First-principles data

monoclinic Tl2Na3Br5 in C2/m / hybrid DFT (HSE06) / volume: 32.1 Å³ per atom